Simulation summary

We ran rev-vdW-DF2 on PH3 adsorbed on bare TiN(111), ending in Ti (coverage 1.08 per nm², intact) (remark: at best metastable, as a reacted form is lower in r2SCAN+rVV10) and found that its d_min(H_ads-Ti_surf) is 1.80 angstrom. When adsorbed H atom on the bare (0001) surface of titanium (coverage 0.84 per nm²) is calculated with vdW-DF2, the d_min(H_ads-Ti_surf) is 2.01 angstrom.